DFT results

PBEsol gives W₂Al₂SO₇ (space group Imm2) (remark: doubtful: the cell and its end members may not have kept one structure) an E_mix (ref. WAlO₄ and WAlS₄, both Cmmm) of 193.6 meV per atom.